TiNb$_2$Ru$_4$Al (R3m), R3m order with 50% unlike pairs; r2SCAN+SOC (remark: doubtful: it includes the strain energy of another functional's geometry); total energy with respect to the R$\bar{3}$m configuration with 100% unlike-atom pairs: 12.96 meV per atom
ordered Mg$_{0.5}$Zn$_{0.5}$ZrPt$_2$ (R3m), R3m order with 50% unlike pairs; SevenNet-0 (machine-learned potential); total energy with respect to the R$\bar{3}$m configuration with 100% unlike-atom pairs: 50.88 meV per atom
Co$_2$PtAl$_4$ (R3m), R3m order with 75% unlike pairs; BEEF-vdW (remark: doubtful: it includes the strain energy of another functional's geometry); total energy with respect to the R$\bar{3}$m configuration with 100% unlike-atom pairs: -20.59 meV per atom